First-principles data

According to transition-state theory on optB88-vdW//r2SCAN+rVV10, the reaction F* + aniline → NHPh* + HF on F-terminated amorphous SiO₂ (4.1 F nm⁻²) (1.45 nm² periodic slab, gas held at 10 Pa) (remark: r2SCAN+rVV10 missed its lab check on sticking probabilities; one patch of a glass that a learned potential made; the slab has a lower form) has a Arrhenius activation energy of the reaction from the adsorbed state (250 °C) of 1.43 eV, a log10 of the rate constant of the reaction from the adsorbed state in s⁻¹ (250 °C) of -2.1, a log10 of the reverse rate constant in s⁻¹ (250 °C) of 8.5 and a log10 of the reaction probability per collision (250 °C) of -11.7.
According to transition-state theory on r2SCAN+rVV10, the reaction Ru(C6H6)(chd·H)* + H2 → Ru(chd·H)(H2)* + C6H6 (with the co-reactant's H-H bond parted) on amorphous Si3N4 with 4.3 NH2 and 4.3 NH per nm², carrying the product of N-H* + Ru(C6H6)(chd) → N-Ru(C6H6)(chd·H)* (1.16 nm² periodic slab, gas held at 10 Pa) (remark: not checked against measurements; a lower path may exist; its edge-sharing tetrahedra may be unusually reactive; one patch of a glass that a learned potential made; the precursor's own reaction is doubtful; the slab has a lower form) has a Arrhenius activation energy of the reaction from the adsorbed state (250 °C) of 0.43 eV, a log10 of the prefactor of the reaction from the adsorbed state in s⁻¹ (250 °C) of 11.3, a log10 of the rate constant of the reaction from the adsorbed state in s⁻¹ (250 °C) of 7.1, a log10 of the reverse rate constant in s⁻¹ (250 °C) of 5.7 and a log10 of the reaction probability per collision (250 °C) of -5.6.
According to transition-state theory on r2SCAN+rVV10, the reaction HfCp(NMe2)3 → C11H22HfN3* + H* (by C-H scission; HfCp(NMe2)3 = (cyclopentadienyl)tris(dimethylamido)hafnium) at a full inhibitor layer of 2,2,6,6-tetramethyl-3,5-heptanedione (enol) (bound by Hthd → C11H19O2* + ½ H2; 1.9 per nm²) on bare ruthenium(0001) (1.57 nm² periodic slab, gas held at 10 Pa) (remark: not checked against measurements; with estimated vibrations) has a Arrhenius activation energy of the reaction from the adsorbed state (250 °C) of 1.91 eV, a log10 of the prefactor of the reaction from the adsorbed state in s⁻¹ (250 °C) of 8.4, a log10 of the rate constant of the reaction from the adsorbed state in s⁻¹ (250 °C) of -10.0 and a log10 of the reaction probability per collision (250 °C) of -23.4.
At the transition-state theory on optB88-vdW//r2SCAN+rVV10 level, the reaction Hf(OtBu)4 → C16H35HfO4* + H* (by C-H scission; Hf(OtBu)4 = tetrakis(tert-butoxo)hafnium) at a full inhibitor layer of ethanol (bound by EtOH → C2H5O* + ½ H2; 6.7 per nm²) on bare tungsten(110) (1.48 nm² periodic slab, gas held at 10 Pa) (remark: not checked against measurements; an unconfirmed saddle; with estimated vibrations) shows a Arrhenius activation energy of the reaction from the adsorbed state (250 °C) of 2.55 eV, a log10 of the rate constant of the reaction from the adsorbed state in s⁻¹ (250 °C) of -14.8 and a log10 of the reaction probability per collision (250 °C) of -26.1.